DFT results

cubic InPtZrLi (F-43m), biaxial ε_∥ = +1%, (001) plane
functional: DD-PBE0
theoretical minimum direct band gap: 1.778 eV

monoclinic SrLi2I4 (C2/m)
functional: GW (G₀W₀@r²SCAN)
theoretical minimum direct band gap: 6.333 eV

orthorhombic Zn3HgSe3Te (Pmm2)
functional: DFT-HSE06
theoretical minimum direct band gap: 1.280 eV

chalcopyrite copper gallium telluride, under uniaxial strain of +3% in the [110] direction, other dimensions fixed
functional: DFT-r2SCAN
theoretical minimum direct band gap: 0.587 eV
measured: unstrained CuGaTe2 (chalcopyrite, I-42d): band gap 1.18 eV